Simulation summary

With band alignment (HSE06, as a correction to r2SCAN+rVV10), we obtain for the ilmenite-type cadmium metagermanate(0001) surface a CBM energy above the H⁺/H₂ level at pH 7 (HSE06) of 1.00 eV, a band-edge overpotential for oxygen evolution χ(O₂) at pH 7 (HSE06) of 1.21 eV and a lesser of the H₂ and O₂ evolution margins in neutral water at the lowest-energy facet with the HSE06 hybrid functional of 1.00 eV.